Calculated properties

With r²SCAN+rVV10, we obtain for a substrate-free HfO₂ film 6 cation layers thick, cut parallel to the (010) plane of the monoclinic P21/c crystal (H₂O adsorbed on both faces, 3 per 26 Å² on each) (remark: this method missed its lab check) a surface energy (mean of both faces, relative to the crystal and free H2O at 0 K) of -0.6 J/m2 and an energy change from the bare film (per H2O taken up, negative if favorable) of -1.323 eV.
Calculations on a substrate-free ZrO₂ film 6 cation layers thick, cut parallel to the (1̄11) plane of the monoclinic P21/c crystal (clean surface) with LDA on r²SCAN+rVV10 geometries (remark: not checked against measurements) yield a surface energy (mean of both faces) of 1.3 J/m2, an energy relative to the bulk monoclinic (P21/c) phase of 298.5 meV per cation and a magnitude of the difference between its faces' vacuum levels of 0.00 eV.
With r²SCAN+rVV10, we obtain for a t-Hf₀.₅Zr₀.₅O₂ (101) slab in vacuum (P42/nmc, 5 cation layers) (indexed on a 3.6 × 3.6 × 5.2 Å cell, Hf and Zr in alternate planes, in-plane lattice relaxed, with areas as cut, bare) (remark: not checked against measurements) a surface energy (mean of both faces) of 1.3 J/m2, an energy relative to the bulk monoclinic (P21/c) phase of 473.6 meV per cation, an energy of the crystal that it was cut from relative to the bulk monoclinic (P21/c) phase of 94.9 meV per cation and a magnitude of the difference between its faces' vacuum levels of 0.14 eV.
With r²SCAN+rVV10, we obtain for a free-standing rutile (P42/mnm) GeO₂(101) slab with 7 cation layers (clean surface) (remark: not checked against measurements) a surface energy (mean of both faces) of 2.1 J/m2, an energy relative to the bulk rutile (P42/mnm) phase of 426.6 meV per cation and a magnitude of the difference between its faces' vacuum levels of 0.01 eV.
Calculations on the (310) surface of CuAl (C2/m) (outer planes as cut: Al/Cu/Al/Cu at depths of 0.0/0.3/0.7/0.9 Å, axes: 12.1 × 4.1 × 6.9 Å) with RPBE//rev-vdW-DF2 (remark: not checked against measurements) yield a surface energy (at mid-range chemical potentials) of 1.3 J/m2.
With LDA on rescaled PBEsol geometries, we obtain for the (332) surface of TiN (Fm3̄m) (unreconstructed stepped surface with N-terminated (111) terraces, edge termination ranked second in stability by PBEsol at midpoint chemical potentials, minimum coordination number 2 (on N), N-enriched by 0.33 atoms per period vs. bulk and terraces) (remark: not checked against measurements; may include a rearrangement that the flat terrace's cell can't make) a surface energy (chemical potentials midway between the pure elements' limits) of 5.1 J/m2.
With r²SCAN on r²SCAN+rVV10 geometries, we obtain for an isolated slab of 7 cation layers cleaved from bulk brookite TiO₂ parallel to (010) (indices in the a, b, c = 9.2, 5.4, 5.1 Å setting, adsorbate-free) (remark: not checked against measurements) a surface energy (mean of both faces) of 1.1 J/m2 and a magnitude of the difference between its faces' vacuum levels of 0.01 eV.
With LDA on r²SCAN+rVV10 geometries, we obtain for a free-standing (100) film of 6 cation layers cut from β (C2/m) Ga2O3 (indexed on a 12.2 × 3.0 × 5.8 Å cell, 2×1 cell, with 4 HF taken up on each face per 35 Å² cell) (remark: not checked against measurements) a surface energy (mean of both faces, relative to the crystal and free HF at 0 K) of -1.2 J/m2, an energy relative to the bulk β (C2/m) phase and free HF at 0 K of -218.3 meV per cation and an energy change from the bare film (per HF taken up, negative if favorable) of -1.082 eV.
With r²SCAN+rVV10//rev-vdW-DF2, we obtain for the (11-21) surface of Ni2Al3 (P-3m1) (outer planes as cut: Al/Al/Ni/Al at depths of 0.0/0.6/0.9/1.2 Å, axes: 4.0 × 4.0 × 4.9 Å) (remark: not checked against measurements) a surface energy (at mid-range chemical potentials) of 2.1 J/m2.